At the HSE06 level, interstitial O near the interface of SiO2 on Si3N4 (3.0 Å into the amorphous SiO2 from interface 1, bonded to 2 Si at charge 0, bonded to 2 Si at charge -2) (remark: one site in one model; the defect moves or rebonds away from this site) shows a net spin magnetic moment in charge state 0 of 0.00 Bohr magnetons, a length of the shortest bond formed by the O atom, with Si, charge state 0 of 1.612 Å and an IAO-based partial atomic charge on O at total charge 0 of -0.91 e.

At the PBEsol level, Mo_Si in 4H-silicon carbide (space group P63mc) (4H, Si(k) site, charge state +1, 1 unpaired electron) (remark: rough, as its electronic state depends on the k-points; the force constants are rough; sensitive to a small gap between the defect's levels) shows a smallest eigenvalue of the on-site force-constant matrix of Mo of 19.5 eV/Å², an on-site force constant of Mo along the intermediate principal axis of 24.1 eV/Å² and an on-site IFC of Mo (stiffest axis) of 33.3 eV/Å².